[r²SCAN] Cu in Fm-3m, cleavage through a sheet of Sc on Cu sites in the (111) plane, 4.52 Sc per nm² or 1 per 4 primitive cells of the plane, neutral cell, cut between atomic planes 2.06 Å apart (remark: not checked against measurements): relaxed work of separation (both faces together) = 2.48 J/m²
[r²SCAN on rescaled PBEsol geometries] hexagonal cobalt in P6₃/mmc, (0001) cleavage with Sb replacing Co atoms at the fracture plane, 4.78 Sb atoms/nm² (1 per 4 primitive surface cells), charge-neutral supercell, cleaved between atomic layers 1.98 Å apart (remark: not checked against measurements): relaxed work of separation (both faces together) = 2.43 J/m²
[RPBE on rescaled r²SCAN geometries] cubic aluminum in Fm-3m, (111) cleavage with Re replacing Al atoms at the fracture plane, 3.63 Re atoms/nm² (1 per 4 primitive surface cells), charge-neutral supercell, cleaved between atomic layers 2.30 Å apart (remark: not checked against measurements): relaxed work of separation (both faces together) = 1.862 J/m²